Computed values

Rb2CeP2S7 (C2, #5) was studied in r2SCAN+rVV10, where its magnetic moment at the Ce site equals 0.99 Bohr magnetons.
Within r2SCAN+rVV10, potassium copper chromium selenide (K2CuCrSe4) (Fddd, #70) is found to have a magnetic moment at the Cu site of -0.12 Bohr magnetons, a magnetic moment at the Cr site of 1.53 Bohr magnetons and a magnetic moment at the Se site of -0.08 Bohr magnetons.
nickel plutonium fluoride (NiPuF6) (R-3, #148) was studied in r2SCAN+U, where its magnetic moment at the Ni site equals -1.76 Bohr magnetons and its magnetic moment at the Pu site equals 3.50 Bohr magnetons.
Within r2SCAN+U, actinium cobalt protactinium oxide (AcCo2PaO6) (R-3, #148) is found to have a magnetic moment at the Co site of 2.57 Bohr magnetons and a magnetic moment at the O site of 0.08 Bohr magnetons.
Ti3Cu4In intermetallic (P4/mmm, #123) was studied in r²SCAN, where its magnetic moment at the Cu site equals 0.06 Bohr magnetons.
nickel platinum silicide (Ni3Pt4Si) (I4/mmm, #139) was studied in r²SCAN, where its magnetic moment at the Pt site equals 0.20 Bohr magnetons.
Within r²SCAN, cobalt manganese selenide (Co5MnSe8) (F-43m, #216) is found to have a magnetic moment at the Mn site of 3.94 Bohr magnetons.
Hf2Mn3Ni intermetallic (R-3m, #166) was studied in r²SCAN, where its magnetic moment at the Hf site equals -0.65 Bohr magnetons, its magnetic moment at the Mn site equals 3.13 Bohr magnetons and its magnetic moment at the Ni site equals 0.62 Bohr magnetons.
Within r²SCAN, Y5GaSi2 (I4/mcm) is found to have a magnetic moment at the Ga site of 0.03 Bohr magnetons.
Within r2SCAN+U, CaU(PO4)2 (Pnma) is found to have a magnetic moment at the U site of 1.72 Bohr magnetons.
Within r²SCAN, Y2ScCu2 (P4/mbm) is found to have a magnetic moment at the Y site of 0.14 Bohr magnetons, a magnetic moment at the Sc site of 0.39 Bohr magnetons and a magnetic moment at the Cu site of 0.05 Bohr magnetons.
Within r²SCAN, EuIrGa2 (Cmcm) is found to have a magnetic moment at the Eu site of 6.72 Bohr magnetons and a magnetic moment at the Ir site of -0.08 Bohr magnetons.
yttrium iridium chloride (Y6IrCl10) (P-1, #2) was studied in r2SCAN+rVV10, where its magnetic moment at the Ir site equals -0.04 Bohr magnetons.
Within r2SCAN+rVV10, yttrium tin bismuth nitride (Y4SnBiN) (Cmcm, #63) is found to have a magnetic moment at the Sn site of -0.05 Bohr magnetons, a magnetic moment at the Bi site of -0.03 Bohr magnetons and a magnetic moment at the N site of -0.03 Bohr magnetons.
Within r²SCAN, vanadium iron cobalt germanide (VFeCoGe) (F-43m, #216) is found to have a magnetic moment at the V site of -0.14 Bohr magnetons, a magnetic moment at the Fe site of 1.13 Bohr magnetons and a magnetic moment at the Co site of 1.21 Bohr magnetons.
Within r2SCAN+rVV10, C8H10CuN4O6 (P-1, #2) is found to have a magnetic moment at the Cu site of 0.69 Bohr magnetons.